formula & space group & system & method & remark & result \\
\hline
reaction SOF$_4$(g) → SOF$_3$(g) + F(g) & - & - & ωB97M-V//ωB97X-D3(BJ) & not checked against measurements & dissociation energy at 0 K 3.68 eV \\
SiCl$_4$ adsorbed on the clean, buckled-dimer Si(100)-p(2×2) surface & - & coverage 0.85 per nm², reacted: split into SiCl3 (on Si) and Cl (on Si), 1 Si-Cl bond opened & r²SCAN+rVV10 & this method missed its lab check; other products may be lower & adsorption energy of the reacted state relative to the gas-phase molecule (negative if exothermic) -2.58 eV \\
Lu-doped wurtzite GaN with Lu on 8.33% of cation sites & - & (0001) epitaxial film, biaxial strain of -3%, alloy modelled by one Ga$_{44}$Lu$_4$N$_{48}$ SQS, spatially uniform P reversal passing through hexagonal BN-like layers & DFT-PBEsol & not checked against measurements & barrier height for polarization switching 601.4 meV per formula unit; reaction energy of polarization switching, E$_{final}$ − E$_{initial}$, without dopant rearrangement 0.0 meV per formula unit; P$_{sp}$ (half the switching charge along c) 141.6 μC/cm2 \\
low-density amorphous InGaZnO$_4$ (5.24 g/cm³) & - & O atom (bonded to 1 In, 1 Ga and 2 Zn at 1.92 to 2.11 Å), non-defective cell, melt-quench realization 4 & r²SCAN with semicore states & such values missed their lab check; a learned potential made the glass & ¹⁷O quadrupolar coupling constant C_Q 1.51 MHz \\
(10$\bar{1}$0)-oriented 180° domain wall in Al$_{0.741}$Mg$_{0.130}$Hf$_{0.130}$N with the wurtzite structure & - & zigzag inversion domain boundary (IDB*), single random configuration of 216 sites & PBEsol on r²SCAN+rVV10 geometries & not checked against measurements & DW energy 166 mJ/m²; average activation energy per unit wall area for moving a flat domain wall by one step 315 mJ/m² \\
pristine Cu(100) & - & ordered monolayer of the amine C8H19N (R-NH2 → RNH2*, R = octyl), Γ = 4.51 molecules nm⁻², 2/cell & BEEF-vdW on rev-vdW-DF2 geometries & not checked against measurements; not every molecule is bonded to the surface & grafting energy per molecule from the vapour onto the ungrafted surface (favourable when negative) -0.99 eV \\
CH$_3$NCH adsorbate on Mo$_3$Si(110), Si-terminated & - & - & r²SCAN+rVV10//rev-vdW-DF2 & the same calculation in rev-vdW-DF2 missed its lab check & ΔE$_{form}$ with CH$_4$, NH$_3$ and H$_2$ gases as the energy reference 2.24 eV \\
amorphous In-Zn mixed oxide with a molar In-to-Zn ratio of 1:1 & - & O atom (bonded to 2 In and 2 Zn at 2.04 to 2.27 Å), non-defective cell, melt-quench realization 4 & LAK on r²SCAN geometries & such values missed their lab check; a learned potential made the glass & ¹⁷O quadrupolar coupling constant C_Q -1.84 MHz \\
otherwise bare Si(001)-2×1 with a single-atomic-layer Ge termination & - & reaction PHC(CH3)3* → PC(CH3)3* + H* (decomposition of an adsorbed fragment; the group's H moves to a surface Ge atom that is three or more bonds from its site, and its P atom bonds to a surface Ge atom that is two bonds from its site) at the two atoms of one dimer (Ge-PHC(CH3)3 and Ge-H), 2.36 nm² slab cell & RPBE//r²SCAN+rVV10 & r2SCAN+rVV10 missed its lab check on barriers & forward activation energy 1.20 eV; reverse barrier 0.87 eV \\
AlN(10$\bar{1}$0) with all Al on-top sites singly occupied by NH$_2$ and all N on-top sites by H & - & band of the antisymmetric N-H stretch of weakly hydrogen-bonded NH2 bonded to Al and Hf (one mode per cell) at the reacting site after the step N-H* + Hf(NEtMe)4 → N-Hf(NEtMe)3* + HNEtMe, lateral cell size 0.9 nm² & rev-vdW-DF2 & the product may have lower forms & mean bond distance of the stretching bonds 1.033 Å \\
amorphous form of Ga$_2$O$_3$ & - & O atom (bonded to 4 Ga; 2.89 Å from the defect) at an O vacancy holding two H (charge 0; as two H on metals; the missing O was bonded to 3 Ga; nearest metals Ga at 1.6 Å, Ga at 1.8 Å, Ga at 2.7 Å, Ga at 2.8 Å and Ga at 3.4 Å) & LAK on r²SCAN geometries & such values missed their lab check; a learned potential made the glass & ¹⁷O quadrupolar coupling constant C_Q -1.54 MHz \\
O diffusion along the Σ11 (113)[1$\bar{1}$0] symmetric tilt grain boundary in fcc Rh & - & - & DFT-PBEsol & the same calculation in r2SCAN missed its lab check & E$_m$ of interstitial O along [1$\bar{1}$0] 0.73 eV; E$_m$ of interstitial O along [33$\bar{2}$] 1.49 eV \\
amorphous In-Ga-Zn oxide (In:Ga:Zn = 3:1:1) & - & O atom (bonded to 2 In and 1 Ga; 3.84 Å from the defect) at an O vacancy holding one H (charge +1; as H on metal; the missing O was bonded to 3 In; nearest metals In at 2.1 Å, In at 2.1 Å, In at 2.1 Å, Ga at 3.5 Å and In at 3.8 Å) & DFT-r2SCAN & such values missed their lab check; a learned potential made the glass & ¹⁷O quadrupolar coupling constant C_Q 5.12 MHz; η$_Q$ 0.42 \\
Ge(111), with one Cl on each top Ge atom & - & etch step (*Ge)3GeCl + HF(g) → (*Ge)3GeF + HCl(g) (HF replacing Cl), 1.25 nm² cell & r²SCAN+rVV10 & this method missed its lab check on barriers & reaction barrier measured from the adsorbed initial state 1.12 eV; transition state energy E$_{TS}$ referenced to the free reactants 0.95 eV; reverse activation energy relative to the adsorbed products 0.83 eV \\
clean (0001)-oriented α-Al$_2$O$_3$ surface & - & C atom (in CH3; bonded to 3 H, and to Al of the surface; one of 2 alike) of reacted AlMe3 (split into CH3Al (on O) and 2 × CH3 (on Al)), coverage 0.73 × 10¹⁴ cm⁻² & r²SCAN on r²SCAN+rVV10 geometries & other products may be lower & ground-state Bader charge of C -0.71 e; final-state Bader charge of C, including the core-hole charge -1.35 e; gain in QTAIM electron population of the adsorbate due to the core hole (exaggerates the charge transfer) 0.16; spread of the C 1s initial-state shifts across like atoms (highest minus lowest) 0.07 eV \\
bare Mo(110) surface & - & reaction Mo(NMe2)4 → C8H23MoN4* + H* (by C-H scission; Mo(NMe2)4 = tetrakis(dimethylamido)molybdenum) at a full inhibitor layer of aniline (bound by aniline → C6H6N* + ½ H2; 2.6 per nm²), lateral cell area: 1.54 nm² & r²SCAN+rVV10 & not checked against measurements; other bonds change too; the inhibitors move aside, over an unknown barrier & ΔE$_r$ for forming the adsorbed products from the non-interacting reactants 0.42 eV \\
amorphous 10:1:1 indium-gallium-zinc oxide & - & In atom (neighbours O at 2.12, 2.15, 2.16, 2.22, 2.38 and 2.63 Å; nearest metal Ga at 3.00 Å; 2.86 Å from the defect) at an O vacancy (charge +2; the missing O was bonded to 3 In; nearest metals In at 2.4 Å, In at 2.6 Å, In at 2.9 Å, In at 2.9 Å and Zn at 3.2 Å) & r²SCAN ΔSCF & not checked against measurements; a learned potential made the glass; without the cell's charged background, about 0.2 eV higher per unit of positive charge & XPS chemical shift ΔE$_b$ of the In 3d level relative to its mean in the defect-free film 0.96 eV \\
GaAs:Te (F-43m, [Te] = 1.4×10²¹ cm⁻³, 6.25% of the As sublattice) & - & neutral dopants on a regular lattice, r2SCAN cell of the dopant-free crystal, SOC off & TASK on r²SCAN geometries & the same calculation in HSE06 missed its lab check & ΔE$_{BM}$ (pristine host, rigid-band model, equal electron density) 0.910 eV; m*$_e$,opt of the undoped host in the RBA at matched carrier density 0.239 m₀; unscreened ħω_p (undoped host, rigid bands, same electron concentration) 2.82 eV \\
CoSi$_2$ & #225 & Li at the Si position (Li$_{\mathrm{Si}}$) & PBEsol on r²SCAN geometries & not checked against measurements & solution energy of Li relative to bulk Li and bulk Si 1.70 eV \\
gas-phase reaction ZrF4(PH3) → ZrF4 + PH3 & - & - & PBE0-D3(BJ) & not checked against measurements & BDE at 298 K 37.4 kJ/mol; ΔS$_{rxn}$ at 298 K and 1 bar 122 J/(mol K) \\
reaction Ru(EtCp)* + O* → Ru* + cyclo[C(CH2CH3)CHCH(O)CHCH]* on Ru(10-11) & - & - & optB88-vdW//rev-vdW-DF2 & this method puts whole depositions too far uphill & reaction energy with each species adsorbed separately 1.17 eV \\
process MoHCl(g) + e⁻ → MoCl(g) + H⁺(g) + 2e⁻ & - & - & B2GP-PLYP-D3(BJ)//ωB97X-D3(BJ) & not checked against measurements & thermodynamic threshold energy at 0 K 15.98 eV \\
4-layer-thick WSe$_2$ film with an AbA/CaC/AbA/BaB layer sequence & - & stacking written from the bottom layer up, anion sites capitalized & DFT (LDA) & not checked against measurements & calculated band-gap energy 1.01 eV \\
aqueous cleavage of the Si-Si bond of SiH3-SiH3 (a cluster model of silicon) by HF with acetic acid & - & with 3 extra waters treated explicitly, 1 mol L⁻¹ preassembled etchant, direct pathway involving no adduct & DLPNO-CCSD(T)/CBS//B3LYP-D4 plus ωB97M-V/SMD solvation & this method missed its lab check; the change with temperature is unreliable & lg(k/s⁻¹) per bond from Eyring theory at 80 °C and c(preassociated etchant) = 1 mol/L -5.1 \\
cubic SiC (3C, F-43m) doped with 7.6×10²⁰ cm⁻³ Sn (1.56% of the C sites) & - & neutral dopants on a regular lattice, r2SCAN cell of the dopant-free crystal, SOC off & LAK on r²SCAN geometries & not checked against measurements & calculated mean energy of the lowest impurity band in the gap (above the valence band edge) 0.75 eV; calculated bottom of the lowest impurity band in the gap (above the valence band edge) 0.57 eV; calculated top of the lowest impurity band in the gap (above the valence band edge) 1.23 eV; filling of the lowest impurity band in the gap 100 %; share on Sn of the lowest impurity band in the gap 35 %; share on Sn's neighbors of the lowest impurity band in the gap 22 % \\
free-standing ZrO$_2$ slab (parent phase: polar orthorhombic Pca21, orientation: (001), cation layers: 6) & - & polar axis c, 1×2 cell, with 2 × (OH⁻ added on the positive face and H⁺ added on the negative face), doped with 1 Al for Zr and 1 interstitial H per 53 Å² cell, dopants in the outermost cation layer at the polarization's negative face & PBEsol on r²SCAN+rVV10 geometries & not checked against measurements & solution energy E$_{sol}$ of Al from corundum and H$_2$O, with release of monoclinic ZrO$_2$ -0.785 eV per Al \\
Si2N2O & Cmc21 & Cu on Si's site, charge 0, spin 3/2, about C1 symmetry, nucleus: N with 2 Si at 1.75 to 1.77 Å and 1 Cu at 1.89 Å, 1.89 Å from the atom with the most spin & PBEsol on HSE06 geometries & - & isotropic hyperfine parameter A$_{iso}$ of ¹⁴N 15.5 MHz; axial part b of the ¹⁴N hyperfine interaction (A∥ = a$_{iso}$ + 2b) 4.77 MHz; quadrupolar coupling constant C$_Q$ for nitrogen-14 1.02 MHz; net spin within the atom's Voronoi cell 0.615 electrons \\
free-standing HfO$_2$ slab (parent phase: polar orthorhombic Pca21, orientation: (111), cation layers: 3) & - & polar axis ∥ c, H$_2$O adsorbed on both sides (4 per side per 45 Å² cell), the positive side losing 1 H⁺ per cell to the negative side & LDA on r²SCAN+rVV10 geometries & not checked against measurements; some molecules are loosely bound and turn easily; sensitive to the arrangement of H & vacuum level of the positively polarized surface relative to the negatively polarized surface 0.83 eV \\
the gas-phase reaction Y(MeCp)3 → Y(MeCp)2 + MeCp & - & - & a collision-limit estimate on r²SCAN-D4//PBE0-D3(BJ) & not checked against measurements & log10 of the upper limit to the high-pressure-limit rate constant (s⁻¹) at 200 °C -19.6; log10 of the upper limit to the high-pressure-limit rate constant (s⁻¹) at 300 °C -12.5; log10 of the upper limit to the high-pressure-limit rate constant (s⁻¹) at 400 °C -7.5 \\
solid Zr(C5Me5)(CH6B)3 (CH6B has SMILES [BH3-]C) & - & crystallizing as discrete molecules in P43, with Z = 4 for the primitive cell & rev-vdW-DF2 & - & dens. 1.212 g/cc; lattice constant a 7.806 Å; lattice constant c 28.151 Å \\
reaction of adsorbed WO(OH)Cl$_2$ with adsorbed H to form adsorbed WOCl$_2$ and adsorbed H$_2$O on the Si-terminated (112) surface of WSi$_2$ in the tetragonal structure & - & - & harmonic transition-state theory on rev-vdW-DF2 & this method missed its lab check on barriers; the saddle is only one stage's, and another may be higher; DFT didn't follow the whole path & log₁₀(k_−1/s⁻¹), reverse step, per site with θ = 1 for each reacting adsorbate, T = 300 °C 2.6 \\
gas-phase reaction V(NEt2)4 + H2O → V(NEt2)3(OH) + HNEt2 & - & - & ωB97M-V//PBE0-D3(BJ) & not checked against measurements & ΔH$_{rxn}$ at 298 K -34.4 kJ/mol; free energy change ΔG for the reaction at 298 K, 1 bar -48 kJ/mol; free energy change ΔG for the reaction at 500 K, 1 bar -59 kJ/mol; free energy change ΔG for the reaction at 700 K, 1 bar -70 kJ/mol \\